Simulation summary

With DFT (PBE), we obtain for the (110) surface of TaWO4 (I41md) (4.9 Å film) (remark: doubtful: it includes the strain energy of another functional's geometry) a surface energy of 1.41 J/m2.

Calculations on TiSe (titanium(II) selenide) (P6_3/mmc) with DFT (PBEsol) (remark: doubtful) yield a mean Fermi velocity of 2.538 10⁵ m/s.

Calculations on a two-dimensional structure of H2 Mg2 O3 (P-3m1) (2 ML) with HSE06@PBE yield a calculated band gap of 4.31 eV.

With DFT (PBE), we obtain for a (001) film of LiBr (about 14 Å thick, with Cu for the outermost Li) an ionization potential of 4.79 eV.